First-principles data

W replacing vanadium in AlV3Nb2 (R-3m, rhombohedral) (on 1 of 12 sublattice sites) was studied in DFT-r2SCAN, where its density of states within about 0.4 eV of the Fermi level equals 0.993 states/eV per atom.
Bi replacing Si in RhLaMgSi2 (I-4m2, tetragonal) (on 1 of 10 sublattice sites) was studied in DFT-HSE06, where its density of states within about 0.4 eV of the Fermi level equals 0.309 states/eV per atom.
Within DFT-r2SCAN, neutral B in an interstitial position in Rh2MnZr (P4/mmm, tetragonal) (32-atom supercell) (remark: not the ground state) is found to have a density of states within about 0.4 eV of the Fermi level of 0.308 states/eV per atom, a spin polarisation near the Fermi level of -47.62 %, a net spin moment of the cell of 35.93 μB and a largest spin moment on one atom of 4.153 μB.
AlIn2Sb3 (Pmmn, orthorhombic) was studied in DFT (LDA), where its density of states within about 0.4 eV of the Fermi level equals 0.367 states/eV per atom.